{"formula": "4H-carborundum", "case": "magnesium atom occupying a silicon lattice site, on the quasi-cubic site of Si, net spin 1 μB at charge -1 and 0 μB at charge -2", "xc": "HISS", "remark": "this method missed its lab check", "transition level above valence band (-1/-2) [eV]": 1.42, "transition level below conduction band (-1/-2) [eV]": 2.26}